First-principles data

Crystal	Space group	Theory	Theoretical least direct gap [eV]
Hf3PdO8	P2	HSE	2.72